1. HfZr2Au (P4/mmm): HISS mean density of states in a window of roughly ±0.2 eV centred on E_F 0.481 states/eV per atom, mean Fermi velocity ⟨v_F⟩ 3.113 10⁵ m/s
2. SbAlF6 (R-3): HSE06 hybrid DFT computed min. direct gap 6.081 eV, Voigt–Reuss–Hill shear modulus 22.29 GPa, Hill-averaged Young's modulus 44.79 GPa, elastic stiffness constant C11 41.77 GPa, elastic stiffness constant C12 -16.22 GPa, elastic stiffness constant C13 12.52 GPa